Calculated properties

* SiF2I(ads) on NiSi(111) with Ni/Si termination: rev-vdW-DF2 shortest bond from adsorbate Si to surface Ni 2.18 Å, shortest bond from adsorbate I to surface Si 2.69 Å, F-Si bond length within the adsorbate 1.61 Å, Si-I bond length within the adsorbate 2.73 Å
* adsorbed SiCl2 on the Ni-terminated (100) surface of δ-Ni2Si (axis convention b < a < c): rev-vdW-DF2 shortest bond from adsorbate Si to surface Ni 2.19 Å, shortest bond from adsorbate Cl to surface Ni 2.32 Å, longest Cl-Si bond length within the adsorbate 2.20 Å
* SiH3 on clean NiAl(110), molecular adsorption, coverage 1.08 nm⁻²: r2SCAN+rVV10 shortest bond from adsorbate Si to surface Ni 2.27 Å, shortest bond from adsorbate H to surface Ni 1.59 Å, largest change in Si-H bond length on adsorption 0.191 Å
* SiH4 adsorbed on bare Ni(100), coverage 1.04 per nm², reacted: split into SiH (on Ni) and 3 × H (on Ni), 3 Si-H bonds opened: vdW-DF2 shortest bond from adsorbate Si to surface Ni 2.29 Å